Simulation summary

Within HSE06, substitutional Cr on the Si site in 3C-carborundum (lowest-energy structure taken separately for each charge) (remark: not checked against measurements) is found to have an isotropic elastic dipole in charge state 0 (positive for lattice expansion) of 4.1 eV.
A substitutional Ta atom in molybdenum was studied in RPBE (remark: the same calculation in PBEsol missed its lab check), where its one third of the trace of the isotropic elastic dipole tensor, Tr(P)/3 (positive if the defect expands the lattice) equals 3.5 eV.
Sn on Ti's site in rock-salt TiN (space group Fm-3m) was studied in PBEsol (remark: not checked against measurements), where its one third of the trace of the isotropic elastic dipole tensor, Tr(P)/3 (positive if the defect expands the lattice) equals 13.1 eV.
A vacancy in iridium (in the lowest-energy configuration along its migration path) was studied in RPBE (remark: the same calculation in PBEsol missed its lab check), where its one third of the trace of the isotropic elastic dipole tensor, Tr(P)/3 (positive if the defect expands the lattice) equals -11.3 eV.
Within PBEsol, substitutional Li on the Al site in CsCl-type ruthenium monoaluminide (remark: not checked against measurements) is found to have a one third of the trace of the isotropic elastic dipole tensor, Tr(P)/3 (positive if the defect expands the lattice) of -2.2 eV.
Within DD-r²SCAN, a substitutional N atom in diamond (carbon) (lowest-energy structure taken separately for each charge) is found to have a one third of the trace of the isotropic elastic dipole tensor, Tr(P)/3, in the +1 charge state with the Fermi energy at the valence-band edge (positive if the defect expands the lattice) of -0.9 eV.
Within r²SCAN, a substitutional In atom in copper (remark: the same calculation in PBEsol missed its lab check) is found to have a one third of the trace of the isotropic elastic dipole tensor, Tr(P)/3 (positive if the defect expands the lattice) of 10.0 eV.
The P-P pair (P(Ge)–P(Ge)) in germanium (lowest-energy structure taken separately for each charge) was studied in r²SCAN (remark: the pair may not be bound), where its one third of the trace of the isotropic elastic dipole tensor, Tr(P)/3, in the +2 charge state with the Fermi energy at the valence-band edge (positive if the defect expands the lattice) equals -1.8 eV.
Within HSE06, a Ti interstitial defect in elemental silicon (in the lowest-energy configuration along its migration path) (remark: the same calculation in r2SCAN missed its lab check) is found to have a one third of the trace of the isotropic elastic dipole tensor, Tr(P)/3, in the +1 charge state with the Fermi energy at the valence-band edge (positive if the defect expands the lattice) of 5.4 eV.
Within r²SCAN, a substitutional W atom in gold (remark: the same calculation in PBEsol missed its lab check) is found to have a one third of the trace of the isotropic elastic dipole tensor, Tr(P)/3 (positive if the defect expands the lattice) of -0.7 eV.
Within PBEsol, substitutional Ru on the Ni site in B2 nickel monoaluminide (remark: not checked against measurements) is found to have a one third of the trace of the isotropic elastic dipole tensor, Tr(P)/3 (positive if the defect expands the lattice) of 3.9 eV.
Mg on Co's site in Co (space group Fm-3m) was studied in RPBE (remark: this method missed its lab check), where its one third of the trace of the isotropic elastic dipole tensor, Tr(P)/3 (positive if the defect expands the lattice) equals 6.6 eV.
Substitutional Cl on the P site in indium(III) phosphide (lowest-energy structure taken separately for each charge) was studied in r²SCAN, where its one third of the trace of the isotropic elastic dipole tensor, Tr(P)/3, in the +2 charge state with the Fermi energy at the valence-band edge (positive if the defect expands the lattice) equals 6.6 eV.
Within HSE06, substitutional Se on the Si site in zinc blende SiGe (ordered alloy, ground-state structure in each charge state) (remark: not checked against measurements) is found to have a one third of the trace of the isotropic elastic dipole tensor, Tr(P)/3, in the +1 charge state with the Fermi energy at the valence-band edge (positive if the defect expands the lattice) of 4.9 eV.
Within PBEsol, a substitutional Cu atom in elemental silver (remark: this method missed its lab check) is found to have a one third of the trace of the isotropic elastic dipole tensor, Tr(P)/3 (positive if the defect expands the lattice) of -3.5 eV.
Mo on W's site in W (space group Im-3m) was studied in RPBE (remark: the same calculation in PBEsol missed its lab check), where its one third of the trace of the isotropic elastic dipole tensor, Tr(P)/3 (positive if the defect expands the lattice) equals -0.6 eV.
Cl on C's site in rock-salt TiC (space group Fm-3m) was studied in PBEsol (remark: not checked against measurements), where its one third of the trace of the isotropic elastic dipole tensor, Tr(P)/3 (positive if the defect expands the lattice) equals 16.4 eV.
Ir on Al's site in Al (space group Fm-3m) was studied in r²SCAN (remark: the same calculation in PBEsol missed its lab check), where its one third of the trace of the isotropic elastic dipole tensor, Tr(P)/3 (positive if the defect expands the lattice) equals -4.5 eV.
Re on Sc's site in L12 Al3Sc (space group Pm-3m) was studied in r²SCAN (remark: not checked against measurements), where its one third of the trace of the isotropic elastic dipole tensor, Tr(P)/3 (positive if the defect expands the lattice) equals -7.0 eV.
Substitutional Ag on the Co site in fluorite-type cobalt disilicide (space group Fm-3m) was studied in PBEsol (remark: not checked against measurements), where its one third of the trace of the isotropic elastic dipole tensor, Tr(P)/3 (positive if the defect expands the lattice) equals 13.8 eV.
Within DD-r²SCAN, interstitial Ga in gallium(III) phosphide (lowest-energy structure taken separately for each charge) (remark: not checked against measurements) is found to have a one third of the trace of the isotropic elastic dipole tensor, Tr(P)/3, in the +1 charge state with the Fermi energy at the valence-band edge (positive if the defect expands the lattice) of 10.7 eV.
Substitutional Fe on the B site in zinc blende boron nitride (lowest-energy structure taken separately for each charge) was studied in HSE06 (remark: not checked against measurements), where its isotropic elastic dipole in charge state 0 (positive for lattice expansion) equals 25.7 eV.
A substitutional Cu atom in platinum was studied in PBEsol (remark: this method missed its lab check), where its one third of the trace of the isotropic elastic dipole tensor, Tr(P)/3 (positive if the defect expands the lattice) equals -5.7 eV.
In on Rh's site in Rh (space group Fm-3m) was studied in RPBE (remark: the same calculation in PBEsol missed its lab check), where its one third of the trace of the isotropic elastic dipole tensor, Tr(P)/3 (positive if the defect expands the lattice) equals 8.9 eV.